Computed values

When the recoil ejection of SiF from the surface of Si(100)(2×1) with Cl–Si–Si–Cl dimers after replacement of Cl by F to a coverage of 6.8 × 10¹⁴ atoms/cm² (kick along the outward normal to the group SiF as a whole, which has 3 Si-Si bonds to the surface and whose Si lies 1.51 Å below the highest atom, 1.18 nm² cell at 0 K) is calculated with r²SCAN molecular dynamics (remark: not checked against measurements), the estimated kinetic energy of outward center-of-mass motion of escaped SiF for a recoil of 8.553 eV is 0.39 eV and the estimated kinetic energy of outward center-of-mass motion of escaped SiF for a recoil of 9.023 eV is 0.68 eV.